Computed values

r2SCAN+rVV10 predicts that the etch step F(g) → F (on its neighbour Ge), with none of the surface's bonds parted (the first reaction of F• near the Ge-Ge back bond of (*Ge)2GeBr2; once the site has reacted with 1 Br2) on Ge(100)-(2×1) passivated with one Br per dimer atom (two per dimer) (cell area 1.28 nm²) (remark: includes the strain of a crowded layer; its electronic state is in doubt; one ligand starts as a bridge to another atom) has a product-state length of the new Ge-F bond of 1.86 angstrom.